compound	space group	functional	result
Cu₂CoFe₃P₆O₂₄	P1, triclinic	r2SCAN+U	volume per atom 12 Å3/atom
ScCeS₃	Cmcm, orthorhombic	r2SCAN meta-GGA	computed band gap E_g 0.0 eV